r²SCAN shifted to the HSE06 gap run on CsH2ClF8 (P-1, No. 2) finished: refractive index at long wavelengths = 1.63, electronic permittivity = 2.64, refractive index at 589 nm = 1.68, birefringence at long wavelengths = 0.048, birefringence at 589 nm = 0.071, Abbe number = 16